hexagonal V$_2$AlC(0001) deposited on monoclinic LaTaO$_4$(100), coincidence cell 2
functional: r2SCAN+rVV10
remark: this method failed a lab check: work of separation
work of separation W$_{sep}$: 1.63 J/m2

thortveitite-type In$_2$Si$_2$O$_7$(010) deposited on tetragonal SnO$_2$(110)
functional: r2SCAN+rVV10
work of separation W$_{sep}$: 1.26 J/m2
smallest cross-interface atomic separation: 2.04 Å
interface dipole Δ: -1.07 eV

hexagonal TaB$_2$(0001) deposited on wurtzite-kesterite Ag$_2$ZnSiS$_4$(010), coincidence cell 2
functional: r2SCAN+rVV10
remark: this method failed a lab check: work of separation
work of separation W$_{sep}$: 2.34 J/m2

film of Be on Ge(001)
functional: r2SCAN
interfacial energy σ: 1.57 J/m2

InSb$_{0.4375}$P$_{0.5625}$–In$_{0.125}$Al$_{0.875}$As$_{0.1875}$Sb$_{0.8125}$ heterointerface, (001) orientation, at the in-plane lattice constant of In$_{0.125}$Al$_{0.875}$Sb
functional: HSE06+SOC
conduction band offset (second layer relative to the first layer): 0.853 eV
valence band offset (first layer relative to the second layer): 0.0256 eV
calculated band gap of the first layer: 0.455 eV
calculated band gap of the second layer: 1.33 eV

orthorhombic Si$_2$N$_2$O(100)/tetragonal Ba$_2$ZrO$_4$(110) heterojunction, coincidence cell 2
functional: r2SCAN+rVV10 with HSE06 band edges
valence band offset (film relative to the substrate): -0.0553 eV
conduction band offset (film relative to the substrate): 1.99 eV

interface between Ag(111) and TiO2-terminated BaTiO$_3$(001)
functional: r2SCAN+rVV10 with HSE06 band edges
electron barrier height: 0.101 eV

rhombohedral Bi$_2$Se$_3$(0001) deposited on hexagonal MoS$_2$(0001)
functional: r2SCAN+rVV10
work of separation W$_{sep}$: 0.261 J/m2
smallest cross-interface atomic separation: 3.31 Å
interface dipole Δ: -0.0475 eV